r²SCAN and r²SCAN+rVV10 gives orthorhombic Cs3TaS4 [Pnma, no. 62] a high-frequency dielectric constant of 3.48, an ionic dielectric constant of 3.58, an index of refraction (n) of 1.87, a linear birefringence of 0.016, a below-bandgap Fresnel reflectance of 0.091 and an optical polarizability of 30.6 Å³ per formula unit.
HSE06 gives CuN4H12I4 [C2/m] a high-frequency dielectric constant of 4.43, an index of refraction (n) of 2.10, a linear birefringence of 0.985, a below-bandgap Fresnel reflectance of 0.126 and an optical polarizability of 39.9 Å³ per formula unit.
r²SCAN and r²SCAN+rVV10 predicts that monoclinic C3H5N5O3Zn [Cc, no. 9] has a high-frequency dielectric constant of 2.79, an ionic dielectric constant of 2.36, an index of refraction (n) of 1.67, a linear birefringence of 0.235, a below-bandgap Fresnel reflectance of 0.063 and an optical polarizability of 14.3 Å³ per formula unit.
r²SCAN predicts that monoclinic BaSr(O2)2 [C2/m, no. 12] has a high-frequency dielectric constant of 3.27, an ionic dielectric constant of 13.4, an index of refraction (n) of 1.81, a linear birefringence of 0.093, a below-bandgap Fresnel reflectance of 0.083 and an optical polarizability of 9.60 Å³ per formula unit.
r²SCAN predicts that monoclinic MgSeO3·2H2O [P2_1/c, no. 14] has a high-frequency dielectric constant of 2.69, an ionic dielectric constant of 3.17, an index of refraction (n) of 1.64, a linear birefringence of 0.062, a below-bandgap Fresnel reflectance of 0.059 and an optical polarizability of 9.16 Å³ per formula unit.
HSE06 gives monoclinic KCeSiS4 [P2_1, no. 4] a high-frequency dielectric constant of 4.29, an index of refraction (n) of 2.07, a linear birefringence of 0.251, a below-bandgap Fresnel reflectance of 0.122 and an optical polarizability of 22.0 Å³ per formula unit.
r²SCAN and r²SCAN+rVV10 predicts that hexagonal HfS2 (hafnium disulphide) [P6_3/mmc, no. 194] (remark: has imaginary modes) has a high-frequency dielectric constant of 6.67, an ionic dielectric constant of 16.1, an index of refraction (n) of 2.58, a linear birefringence of 0.838, a below-bandgap Fresnel reflectance of 0.195 and an optical polarizability of 11.5 Å³ per formula unit. Experiment gives HfS2 (CdI2 type, P-3m1) an electronic permittivity of 6.2 (in the basal plane, 298 K, infrared reflectance). Experiment gives HfS2 (P-3m1) a refractive index of 2.49.
r²SCAN predicts that trigonal InSiO3 [P-31m, no. 162] has a high-frequency dielectric constant of 3.58, an ionic dielectric constant of 4.56, an index of refraction (n) of 1.89, a linear birefringence of 0.195, a below-bandgap Fresnel reflectance of 0.095 and an optical polarizability of 7.35 Å³ per formula unit.
HSE06 predicts that monoclinic Si2Te3S [Cm, no. 8] has a high-frequency dielectric constant of 5.89, an index of refraction (n) of 2.43, a linear birefringence of 0.589, a below-bandgap Fresnel reflectance of 0.173 and an optical polarizability of 29.2 Å³ per formula unit.
HSE06 predicts that tetragonal BiGa2Se4 [P4/nnc, no. 126] has a high-frequency dielectric constant of 7.81, an index of refraction (n) of 2.79, a linear birefringence of 0.063, a below-bandgap Fresnel reflectance of 0.224 and an optical polarizability of 31.2 Å³ per formula unit.
r²SCAN predicts that monoclinic Cu2SO4 (cuprous sulfate) [C2/c, no. 15] has a high-frequency dielectric constant of 3.26, an ionic dielectric constant of 3.36, an index of refraction (n) of 1.81, a linear birefringence of 0.070, a below-bandgap Fresnel reflectance of 0.083 and an optical polarizability of 9.32 Å³ per formula unit.
r²SCAN gives zinc silicate-III [Pnma, no. 62] a high-frequency dielectric constant of 3.00, an ionic dielectric constant of 3.45, an index of refraction (n) of 1.73, a linear birefringence of 0.016, a below-bandgap Fresnel reflectance of 0.072 and an optical polarizability of 8.28 Å³ per formula unit. In experiments on Zn2SiO4 (rhombohedral, R-3), the size of the birefringence is 0.02. In experiments on Zn2SiO4 (willemite), the refractive index is 1.691 (natural mineral).